Computed values

We ran DFT (r2SCAN) on elemental ruthenium in P6₃/mmc (under a constant hydrostatic tension of 2 GPa, in tension along [2-1-10], other stresses relaxed, stress and strain counted from the hydrostatic state) and found that its enthalpy change ΔH at a tensile strain of 13.8% is 238.1 meV atom⁻¹ and its enthalpy change ΔH at a tensile strain of 15% is 266.4 meV atom⁻¹.
We ran DFT (PBEsol) on the band of the symmetric C-H stretch of CH3 bonded to N (5 modes per cell) at the reacting site after the step N-H* + Hf(NMe2)4 → N-Hf(NMe2)3* + HNMe2 on AlN(10-10), with one NH2 on each top Al and one H on each top N (0.9 nm² cell) (remark: not checked against measurements; the product may have lower forms; rough, from few k-points) and found that its I_IR per cell (in-plane, x + y) is 1000 km/mol.
We ran rev-vdW-DF2 on the AbBcA BaCcB → AbBcA CbAaC sliding pathway of bilayer α-In₂Se₃ with its four-coordinate sides on the outside (sites lettered from the bottom, anions in capitals) (remark: not checked against measurements) and found that its C11 (2D, monolayer) is 66.2 N/m and its C12 (2D, monolayer) is 25.6 N/m.
When an Au_Si center in β-trisilicon tetranitride (charge -3, Au relaxed off the site, no free-carrier scattering, averaged over directions) is calculated with PBEsol (partly with r2SCAN force constants) + T-matrix and Boltzmann transport (remark: the same calculation in r2SCAN missed its lab check on dopants that give free carriers; the defect's scattering is probably a little low; this method makes the pure crystal's conductivity far too high; a defect's relative effect may be much too large), the defect concentration n_d that lowers κ_L by 10% at 300 K is 1.3e+18 per cm³ and the defect concentration n_d that lowers κ_L by 50% at 300 K is 1.8e+19 per cm³.
When H2O adsorbed on bare zinc-blende ZnS(110) (coverage 0.82 per nm², intact) is calculated with rev-vdW-DF2//r2SCAN+rVV10 (remark: the same calculation in r2SCAN+rVV10 missed its lab check), the E_ad (negative values indicate attraction to the surface) is -0.84 eV.
We ran ωB97X-D3(BJ) on the prereaction complex for the ligand exchange Nb(CH₃)₃Cl₂(g) + AlH₃(g) → NbH(CH₃)₃Cl(g) + AlH₂Cl(g) (singlet) and found that its aluminum–chlorine distance for the bond that the reaction forms is 3.39 Å and its Al–Cl Mayer BO (bond made in the reaction) is 0.00.
When an O atom (of a hydroxyl; neighbours Zn at 1.94 Å (which has 4 O), Zn at 2.07 Å (3 O), Ga at 2.34 Å (5 O); H at 0.979 Å; 0.98 Å from the defect) at interstitial H (charge -1; as a hydroxyl; nearest metals Zn at 2.4 Å, Zn at 2.5 Å, Ga at 2.8 Å, Ga at 2.9 Å and Zn at 2.9 Å) in a-InGaZnO (In:Ga:Zn = 1:3:6) is calculated with HSE06 ΔSCF on r2SCAN geometries (remark: a learned potential made the glass; it may ionize in a larger cell; metals trap two of the electrons, and in HSE06 such forms are almost never as stable as charge +1; without the cell's charged background, about 0.2 eV higher per unit of positive charge), the core-electron binding energy shift ΔCEBE of O 1s from the O mean in the defect-free film is 0.60 eV.
We ran optB88-vdW//rev-vdW-DF2 on the reaction Ni(tmeda)Cl2* → Ni(CH3N(CH2)CH2CH2N(CH3)CH3)Cl2* + H* on Al/Ni-terminated NiAl(110) precovered with 12.2 Al per nm² (1.64 nm² cell, tmeda: tetramethylethylenediamine) (remark: the same calculation in rev-vdW-DF2 missed its lab check on clean surfaces' barriers; only an estimate, as no saddle converged) and found that its energy of the activated complex relative to the reactant in the gas phase is -1.39 eV.
When the etch step F2(g) → 2 F (near the surface, with no covalent bond to it), with none of the surface's bonds parted, where F isn't free, but shares its unpaired electron with O, 2.0 Å away (the first reaction of F2 near the Si-O back bond of (*O)SiF3; once the site has reacted with 2 HF) on α-cristobalite SiO₂(101) with 4.9 × 10¹⁴ F atoms per cm² (1.63 nm² cell) is calculated with transition-state theory on r2SCAN+rVV10 (remark: this method missed its lab check on barriers; a spin crossing wasn't calculated; another bond may react more easily; its electronic state is in doubt), the log10 of the reaction rate per free site (s⁻¹) from the gas at 1 Torr and 25 °C is -10.7, the log10 of the reaction rate per free site (s⁻¹) from the gas at 1 Torr and 250 °C is -4.8, the log10 of the reaction rate per free site (s⁻¹) from the gas at 1 Torr and 600 °C is -1.5, the lg(k/s⁻¹) at 25 °C, reactant already adsorbed is -3.8 and the lg(k/s⁻¹) at 250 °C, reactant already adsorbed is 3.1.
We ran scalar-relativistic MP2 on a single gas-phase pair of neutral Zn and Ag atoms (lowest electronic state found, relative to the separate atoms) (remark: not checked against measurements) and found that its energy relative to the separated atoms at R = 1.5 Å is 15.55 eV, its energy relative to the separated atoms at R = 1.6 Å is 9.552 eV, its energy relative to the separated atoms at R = 1.8 Å is 3.266 eV, its energy relative to the separated atoms at R = 2 Å is 0.743 eV, its energy relative to the separated atoms at R = 2.2 Å is -0.187 eV and its energy relative to the separated atoms at R = 2.4 Å is -0.445 eV.
We ran non-spin-polarized r2SCAN+rVV10//rev-vdW-DF2 on the reaction SiF2CH3* → CH3* + SiF2* on TaSi2(10-12) (remark: the same calculation in rev-vdW-DF2 missed its lab check; these minima needn't be the lowest) and found that its forward reaction barrier relative to the local minimum directly before the TS is 0.520 eV and its reverse barrier from the local minimum just after the transition state is 0.651 eV.
When SiH3(NMe2) adsorbed on bare amorphous InGaZnO4 (coverage 0.86 per nm², reacted: split into SiC2H8N (on O and Zn) and H (on Ga), 1 Si-H bond opened) is calculated with RPBE-D3//r2SCAN+rVV10 (remark: not checked against measurements; one small patch, and a learned potential made the glass; other products may be lower), the E_ads for reactive adsorption from the gas phase (negative if exothermic) is -2.80 eV.
We ran r2SCAN on r2SCAN+rVV10 geometries on a C atom (bonded to 3 H and Pt; one of 3 alike) of gaseous trimethyl(methylcyclopentadienyl)platinum (Pt(MeCp)Me3) (isolated molecule) and found that its ground-state Bader charge of C is -0.02 e, its Bader charge of C with the core hole (hole charge included) is -1.03 e and its difference between the highest and lowest initial-state C 1s shifts of like atoms is 0.06 eV.
When B-doped wurtzite AlN with B on 16.7% of cation sites ((0001) film at +2% biaxial strain, one quasi-random Al40B8N48 cell, single domain) is calculated with DFT (PBEsol) (remark: the same calculation in r2SCAN+rVV10 missed its lab check), the out-of-plane d33,f of a substrate-clamped film is 6.00 pm/V.
When the reaction BH3(g) → BH2* + H* (dissociative adsorption; BH2 goes to the C atom and H to the Si atom) at an atom of a step's edge and the lower terrace's nearest (bare C and bare Si) on otherwise H-passivated 4H-SiC(0001) surface with bilayer-high steps (2.62 nm² cell) is calculated with r2SCAN+rVV10 (remark: not checked against measurements), the energy change on going from the separated reactants to the product is -3.85 eV.
We ran rev-vdW-DF2 on the reaction cyclo[C(CHCH2)CHCHCHCHCH]* + O* → cyclo[C(CHCH)CHCHCHCHCH]* + OH* on Mo(111) (remark: not checked against measurements) and found that its Δ_rE for separately adsorbed species is 0.59 eV.
When interstitial N₂ in amorphous In-Ga-O (In:Ga = 1:1) (at a site beside a void where it rests at charge 0 as an N2 molecule, with N bonded to no metal, and N bonded to no metal, Fermi level at the conduction band minimum, against N2 gas) is calculated with hybrid DFT (HSE06) (remark: a learned potential made the glass; not checked against measurements; without dispersion; one site in one model), the formation energy of the defect in the 0 charge state is 1.43 eV.
We ran ωB97M-V//ωB97X-D3(BJ) on the gas-phase dissociation RhMeCl2⁻ → RhMeCl⁻ + Cl (remark: not checked against measurements) and found that its energy of dissociation at 0 K is 4.12 eV.
When a Ga atom (bonded to 4 O at 1.83 to 1.89 Å) in a-InGaZnO (In:Ga:Zn = 1:4:1) (defect-free, quenched sample 1) is calculated with DFT (r2SCAN) (remark: such values missed their lab check; a learned potential made the glass), the ⁷¹Ga quadrupole coupling C_Q (eQV_zz/h) is -20.3 MHz and the electric field gradient asymmetry parameter is 0.47.
When an O atom (bonded to 2 In and 2 Zn at 1.95 to 2.24 Å) in amorphous In-Ga-Zn oxide (In:Ga:Zn = 4:2:3) (defect-free, quenched sample 2) is calculated with HSE06 on r2SCAN geometries (remark: such values missed their lab check; a learned potential made the glass), the C_Q(¹⁷O) is 1.36 MHz.
We ran rev-vdW-DF2 on CHCHCHCC* dissociation to CHCHCC* + CH* on Al₃Ta(110)-Al and found that its transition-state C–C bond length for the bond being broken is 1.88 Å, its modulus of the imaginary harmonic frequency of the transition structure on a rigid slab is 240 1/cm and its ΔZPE‡ (forward) is -0.11 eV.
When a Ti_In center in bixbyite diindium trioxide (C2-symmetric In site, charge +1, no free-carrier scattering, 1e20 defects/cm³) is calculated with r2SCAN + T-matrix and Boltzmann transport (remark: this method missed its lab check on dopants that give free carriers; the defect's scattering is probably a little low), the phononic thermal conductivity k_ph at 200 K is 21.1 W m⁻¹ K⁻¹, the phononic thermal conductivity k_ph at 400 K is 9.26 W m⁻¹ K⁻¹ and the phononic thermal conductivity k_ph at 600 K is 6.18 W m⁻¹ K⁻¹.
We ran r2SCAN-D4//ωB97X-D3(BJ) on the gas-phase dissociative electron attachment e⁻ + AlH(OSiH3) → Al(OSiH3) + H⁻ (remark: not checked against measurements) and found that its thermochemical threshold at 0 K is 0.99 eV.
When an isolated pair of neutral Al and Nb atoms (lowest electronic state found, spin-unrestricted) is calculated with scalar-relativistic Hartree-Fock (remark: unlike r2SCAN's), the number of unpaired electrons (n_α − n_β) at r = 0.2 Å is 2, the number of unpaired electrons (n_α − n_β) at r = 1 Å is 4 and the number of unpaired electrons (n_α − n_β) at r = 1.8 Å is 6.